Calculated properties

Zn6S2TeSe3 (space group P1), ε_[001] = -0.75%, uniaxial / MACE-MPA-0 (machine-learned potential) / ΔE vs. the undeformed cell: 0.305 meV per atom / uniaxial stress (tension positive): -0.550 GPa
LiYS2 (space group I41/amd) / DFT-PBEsol / average volume per atom: 19.8 Å³ per atom